With DFT-r2SCAN, we obtain for K4BaNb5O15 in No. 12 a cell volume per atom of 13 Å³ per atom. Calculations on ScNiAl in No. 189 with DFT-r2SCAN yield a cell volume per atom of 16 Å³ per atom. Calculations on Zn2TaN3 in No. 36 with HSE06+D3 yield a cell volume per atom of 12 Å³ per atom. With DFT-r2SCAN, we obtain for NaMo3S3 in No. 176 a cell volume per atom of 19 Å³ per atom.